According to r2SCAN+rVV10, P4/nmm TaMoN(001) on F-43m NbFeSb(100) (remark: this method failed a lab check: work of separation) has an ideal work of separation of 2.42 J/m^2.
At the HSE06+SOC level, the AlN/Ga0.0625Al0.9375N interface, pseudomorphic on AlN(0001) shows a conduction band offset Ec(second layer) − Ec(first layer) of -0.140 eV, a calculated band gap Eg of the first layer of 5.64 eV and a calculated band gap Eg of the second layer of 5.47 eV.
At the r2SCAN+rVV10 level, a film of CdSe(10-10) [P6_3mc] on PbS(111) [Fm-3m] shows an ideal work of separation of 0.519 J/m^2, a shortest nearest-neighbor distance across the interface of 2.62 Å and an interface dipole (ID) of 1.06 eV.
At the r2SCAN+rVV10 level, a film of HfRu(100) [Pm-3m] on BaS3(001) [P-42_1m] (remark: this method failed a lab check: work of separation) shows an ideal work of separation of 3.80 J/m^2.
At the r2SCAN+rVV10 with HSE06 band edges level, Al2O3(0001) [R-3c] covered by PtS(112) [P4_2/mmc], lattice match 2 shows a valence band offset Ev(film) − Ev(substrate) of 1.62 eV and a conduction band offset Ec(film) − Ec(substrate) of -5.01 eV.
According to r2SCAN+rVV10 with HSE06 band edges, Lu2O3(110) [Ia-3] covered by C(110) [Fd-3m] has a valence band offset Ev(film) − Ev(substrate) of 1.34 eV and a conduction band offset Ec(film) − Ec(substrate) of 0.928 eV.
At the r2SCAN+rVV10 with HSE06 band edges level, Fm-3m GeTe(100) on Fm-3m CaO(100) shows a valence band offset Ev(film) − Ev(substrate) of 2.42 eV and a conduction band offset Ec(film) − Ec(substrate) of -2.61 eV.
According to r2SCAN+rVV10 with HSE06 band edges, NaBr(110) [Fm-3m] covered by WS2(0001) [P6_3/mmc], lattice match 2 has a valence band offset Ev(film) − Ev(substrate) of 1.30 eV and a conduction band offset Ec(film) − Ec(substrate) of -2.53 eV.
According to r2SCAN+rVV10, P4/mmm TiAl(001) on P-31m Ta2N(10-10) has an ideal work of separation of 4.75 J/m^2, a shortest nearest-neighbor distance across the interface of 2.05 Å and a work function of the film minus that of the substrate of 0.369 eV.
According to r2SCAN with HSE06 band edges, Mn on amorphous SiO2 (remark: a learned potential made the glass; doubtful) has a Schottky barrier height for holes of 5.00 eV.
At the a dielectric-dependent hybrid+SOC level, the β-Ga1.75Al0.25O3/β-In0.25Al0.75GaO3 interface, pseudomorphic on β-Ga1.75Al0.25O3(010) (remark: this method failed a lab check: barrier for holes) shows a valence band offset Ev(first layer) − Ev(second layer) of 0.0239 eV.
According to r2SCAN+rVV10 with HSE06 band edges, Pt(110) [Fm-3m] deposited on Ca3SiO(100) [Pnma] (remark: this method failed a lab check: a barrier's change between two metals on one substrate) has a Schottky barrier height for electrons of 0.540 eV and a Schottky barrier height for holes of 0.0137 eV.
According to r2SCAN+rVV10 with HSE06 band edges, ZrTe3(001) [P2_1/m] deposited on SnSe(010) [Cmcm] (remark: this method failed a lab check: a barrier's change between two metals on one substrate) has a Schottky barrier height for electrons of 0.570 eV and a Schottky barrier height for holes of -0.0810 eV.
According to r2SCAN+rVV10, a film of V(110) [Im-3m] on ZrO2(100) [P4_2/nmc], lattice match 2 has a shortest nearest-neighbor distance across the interface of 2.03 Å and an interface dipole (ID) of 2.68 eV.
At the r2SCAN+rVV10 with HSE06 band edges level, P-6m2 NbN(10-10) on P42/mnm GeO2(100) (remark: this method failed a lab check: a barrier's change between two metals on one substrate) shows a Schottky barrier height for electrons of 0.997 eV and a Schottky barrier height for holes of 2.75 eV.
According to r2SCAN+rVV10, a film of CuAl(001) [C2/m] on RbLaS2(0001) [R-3m], lattice match 2 (remark: this method failed a lab check: work of separation) has an ideal work of separation of 0.259 J/m^2.
According to r2SCAN, MoSi2 in contact with Ga2AsSb(110) has an interfacial energy of 1.62 J/m^2.
According to a dielectric-dependent hybrid+SOC, the SrSn0.25Zr0.75O3/Ba0.5Ca0.5Zr0.25Hf0.75O3 interface, pseudomorphic on SrSn0.25Zr0.75O3(001) (remark: this method failed a lab check: barrier for electrons) has a conduction band offset Ec(second layer) − Ec(first layer) of -0.304 eV.
At the r2SCAN+rVV10 level, a film of Ta2GaC(0001) [P6_3/mmc] on WO3(001) [P4/nmm] shows a shortest nearest-neighbor distance across the interface of 1.98 Å and an interface dipole (ID) of -0.829 eV.
According to r2SCAN+rVV10, a film of PbO(100) [Pbcm] on MgB7(011) [Imma] has an ideal work of separation of 0.688 J/m^2, a shortest nearest-neighbor distance across the interface of 2.10 Å and an interface dipole (ID) of -1.51 eV.
According to r2SCAN+rVV10, a film of MoS2(0001) [P6_3/mmc] on PbTe(111) [Fm-3m], lattice match 2 has an ideal work of separation of 0.297 J/m^2, a shortest nearest-neighbor distance across the interface of 3.19 Å and an interface dipole (ID) of 0.298 eV.
According to r2SCAN+rVV10, a film of TiN(100) [Fm-3m] on OsP2(010) [Pnnm], lattice match 2 has a shortest nearest-neighbor distance across the interface of 2.55 Å and an interface dipole (ID) of -2.08 eV.
According to r2SCAN, palmierite-type Nb2Ba3O8 (space group R-3m) has a total magnetic moment per atom of 0.00 μ_B/atom.
At the r2SCAN+rVV10 level, a film of Zn(10-10) [P6_3/mmc] on CuSbS2(001) [Pnma] shows a shortest nearest-neighbor distance across the interface of 2.36 Å and an interface dipole (ID) of 0.219 eV.
At the r2SCAN+rVV10 level, Pnma SrCaSn(001) on P63/mmc MoSe2(0001) shows an ideal work of separation of 0.680 J/m^2, a shortest nearest-neighbor distance across the interface of 2.96 Å and an interface dipole (ID) of -1.64 eV.
According to r2SCAN+rVV10, a bilayer of AlSiTe3 has a normal stiffness per unit area of 40.0 GPa/nm, a shear stiffness of 10.4 GPa/nm and an interlayer gap between outermost atomic planes of 3.63 Å.
At the HSE06+SOC level, the AlP/AlP0.6875As0.3125 interface, pseudomorphic on AlP(110) shows a conduction band offset Ec(second layer) − Ec(first layer) of 0.0117 eV, a valence band offset Ev(first layer) − Ev(second layer) of -0.304 eV, a calculated band gap Eg of the first layer of 2.25 eV and a calculated band gap Eg of the second layer of 1.96 eV.
According to r2SCAN+rVV10, a film of Pb2ZrTiO6(110) [I4mm] [perovskite (100)] on SiSe2(010) [Ibam] has an ideal work of separation of 0.391 J/m^2, a shortest nearest-neighbor distance across the interface of 2.95 Å and an interface dipole (ID) of 0.869 eV.
According to r2SCAN+rVV10 with HSE06 band edges, C2/c LuNbO4(110) on F-43m BP(110) has a valence band offset Ev(film) − Ev(substrate) of -1.71 eV and a conduction band offset Ec(film) − Ec(substrate) of 1.55 eV.
At the r2SCAN+rVV10 with HSE06 band edges level, P21/m Nb2Se3(10-1) on Fm-3m Xe(110) (remark: this method failed a lab check: a barrier's change between two metals on one substrate) shows a Schottky barrier height for electrons of 3.72 eV and a Schottky barrier height for holes of 3.25 eV.
At the r2SCAN+rVV10 level, CuZn(110) on TaN(110) (rock salt structure) shows an interfacial spacing d of 2.01 Å.
According to r2SCAN, ZrGe2 in contact with Ge(100) has an interfacial energy of 1.04 J/m^2.